triclinic V₃W₃Mo intermetallic (No. 2) was studied in r2SCAN, where its elastic modulus c45 equals -4.5 GPa, its elastic modulus c46 equals 18.3 GPa and its elastic modulus c56 equals 1.5 GPa.
orthorhombic SrAuGa₂Al intermetallic (No. 44) was studied in r2SCAN, where its elastic modulus c11 equals 123 GPa, its elastic modulus c12 equals 24.6 GPa, its elastic modulus c13 equals 58.2 GPa, its elastic modulus c22 equals 123 GPa, its elastic modulus c23 equals 58.8 GPa and its elastic modulus c33 equals 121 GPa.
Within r2SCAN, tetragonal LaRhPtAl₂ intermetallic (No. 129) is found to have an elastic modulus c11 of 176 GPa, an elastic modulus c12 of 107 GPa, an elastic modulus c13 of 94.0 GPa, an elastic modulus c33 of 180 GPa, an elastic modulus c44 of 36.9 GPa and an elastic modulus c66 of 38.7 GPa.
Within r2SCAN, orthorhombic Hf₄GaN₂ (hafnium gallium nitride) (No. 63) is found to have an elastic modulus c44 of 94.8 GPa, an elastic modulus c55 of 132 GPa and an elastic modulus c66 of 159 GPa.
Within r2SCAN, orthorhombic YSc₇ intermetallic (No. 71) is found to have an elastic modulus c44 of 37.7 GPa, an elastic modulus c55 of 26.3 GPa and an elastic modulus c66 of 25.0 GPa.
K2Dy4Cu4Se9 (C2/m) was studied in r2SCAN, where its elastic modulus c46 equals -0.1 GPa.
orthorhombic Nb₁₂PdAl₃ intermetallic (No. 47) was studied in r2SCAN, where its elastic modulus c44 equals 51.7 GPa, its elastic modulus c55 equals 55.2 GPa and its elastic modulus c66 equals 47.7 GPa.
Within r2SCAN, orthorhombic CaAg₂HfF₈ (calcium silver hafnium fluoride) (No. 47) is found to have an elastic modulus c44 of 18.0 GPa, an elastic modulus c55 of 40.2 GPa and an elastic modulus c66 of 17.8 GPa.